First-principles data

compound; symmetry; system; method; remark; result; measured
Se2 Ta1; #166; -; HSE06+D3(BJ); -; "DOS within ~0.2 eV of EF 0.426 states/eV per atom; mean Fermi speed 6.268 10⁵ m/s"; -
C1 Li1 N1 O1; #148; -; hybrid DFT (HSE06); -; "a-axis lattice constant 14.49 angstrom; cell parameter along the c axis 5.296 angstrom; density 1.520 g/cc; ⟨dNN⟩ 1.417 angstrom"; -
Co1 Na2 O4 Sc1; #10; -; SCAN+rVV10; -; average volume per atom 10.3 Å^3/atom; -
Ag1 C1 Se3; #167; -; DFT (r2SCAN); -; DOS within ~0.2 eV of EF 0.402 states/eV per atom; -
C6HI2N3O6; #5; -; HISS+SOC; -; calculated band gap Eg 2.89 eV; -
Ruddlesden–Popper Sr3Ti2O7; #139; -; DFT (PBEsol); -; calculated band gap Eg 1.92 eV; band gap = 3.2 eV (layered perovskite)
Hg2Cd3S4Te; R3m; +0.75% biaxial strain in the (10-10) plane; DFT (r2SCAN); -; "E_strained − E_unstrained 0.452 meV atom⁻¹; avg. in-plane stress (+ = tension) 0.478 GPa"; -
Sc6InGaAl4N12; Cm; -; DFT (r2SCAN); -; mh* (harmonic average over directions) 0.980 m_e; -
Al1 Au1 B4; #191; pressurized to 12 GPa; DFT (r2SCAN); -; average volume per atom 9.0 Å^3/atom; -
Ca2 Ge3 Ir4 Zn1; #115; -; r2SCAN+rVV10; -; DOS within ~0.2 eV of EF 0.329 states/eV per atom; -
Al1 In5 P4 Sb2; #156; -; SevenNet-l3i5 (machine-learned potential); without LO-TO splitting; top zone-centre optical mode 408 cm^-1; -
RbClF6; R-3m; -; hybrid DFT (HSE06); -; "density 2.890 g/cc; ⟨dNN⟩ 1.945 angstrom; a-axis lattice constant 5.562 angstrom; cell parameter along the c axis 15.11 angstrom; mean bond length between the Rb site and its 12 nearest neighbours 3.161 angstrom"; -
C16H48Ge4Tl2P2; #2; -; evGW0@r2SCAN; -; calculated minimum direct band gap 5.558 eV; -
Sn1 Y1 Zn1; #194; +1% biaxial strain parallel to (0001), zero out-of-plane strain; AM05; -; calculated band gap Eg 0.00 eV; -
B2 Ga1 N1 Sb2; #156; -; DFT (LDA); -; DOS within ~0.2 eV of EF 0.081 states/eV per atom; -
Br1 C3 Cl1 Te3; #14; pressurized to 4 GPa; r2SCAN+D3(BJ); -; average volume per atom 22.1 Å^3/atom; -
Al1 Mg2 Ti1; #123; -; SG4; -; bulk modulus B 73 GPa; -
Cd2 Sr1 Te4 Y1; #74; Imma-ordered, unlike-pair fraction 46%; DFT (PBEsol); -; heat of formation -0.86 eV atom⁻¹; -
Ge1 O4 Sn1; #119; -; OFR2; -; heat of formation -1.60 eV atom⁻¹; -
Au1 Fe2 Ru9; #123; -; DFT (r2SCAN); doubtful; net magnetic moment μ 0.02 μ_B/atom; -
SrCuSe2; Cmcm; +2.4% biaxial strain in the (001) plane; DFT (r2SCAN); -; "a-axis lattice constant 4.389 angstrom; cell parameter along the b axis 20.93 angstrom; cell parameter along the c axis 4.740 angstrom; density 4.714 g/cc; ⟨dNN⟩ 2.596 angstrom; minimum distance from Cu to its nearest neighbors 2.372 angstrom"; -
B2 F2 O3 Sr1; #157; -; rev-vdW-DF2; -; average electron effective mass 0.51 m_e; -
Mo1 O6 W1; #129; -; DFT (PBEsol); -; average volume per atom 13.9 Å^3/atom; -
Pt1 Se8 Sn2 Ta1; #156; -; hybrid DFT (HSE06); -; DOS within ~0.4 eV of EF 0.155 states/eV per atom; -
Mg1 Pb1 Se3 Zn1; #186; pressurized to 6 GPa; AM05; -; mh* (harmonic average over directions) 0.529 m_e; -
Ga2 In1 N6 Sb3; #38; -; r2SCAN-L; -; DOS within ~0.4 eV of EF 0.169 states/eV per atom; -
Br2 H2 O1 S1 Zr2; #6; -; optB88-vdW; doubtful: it includes the strain energy of another functional's geometry; heat of formation -1.76 eV atom⁻¹; -
C2 Co4 Fe1 Ru1 Sc2; #139; -; SOGGA; -; net magnetic moment μ 0.20 μ_B/atom; -
As2 Mo1 P2 W1; #8; +1.5% (010) biaxial strain; DFT (r2SCAN); -; "largest As–ligand distance in the first coordination shell 2.669 angstrom; perpendicular strain ε⊥ along the (010) normal -0.913 %"; -
BeCN2; I-42d; +1.5% biaxial strain in the (001) plane, other dimensions held; DFT (r2SCAN); -; "mh* (harmonic average over directions) 1.798 m_e; E_strained − E_unstrained 1.810 meV atom⁻¹; avg. in-plane stress (+ = tension) 2.551 GPa"; -
O2 Rb5 Rh1 Te1; #123; -; hybrid DFT (HSE06); -; largest on-site spin moment 1.465 Bohr magnetons; -
C1 Cl1 La1 N2; #11; -1.2% (001) biaxial strain; revTPSS; -; "E_strained − E_unstrained 3.118 meV atom⁻¹; avg. in-plane stress (+ = tension) -2.483 GPa"; -